First-principles data

r2SCAN+rVV10 gives the reaction ZnEt2 → ZnEt* + Et* (dissociative adsorption) on Mo(110) with a half-monolayer (2×1) array of O adatoms in 3-fold hollow positions (1.12 nm² surface cell) a Bader charge of the reacting Mo atom at the transition state of 0.55 e, a Bader charge of the reacting Zn atom at the transition state of 0.61 e and a Bader charge of the reacting C atom at the transition state of -0.42 e.